{"compound": "Ni2Co3", "space_group": "C2/m", "method": "PBEsol+DMFT", "largest long-lived d-shell local moment in the paramagnetic state [Bohr magnetons]": 1.006, "largest instantaneous d-shell magnetic moment [Bohr magnetons]": 1.675, "quasiparticle mass enhancement factor m*/m_b": 2.562}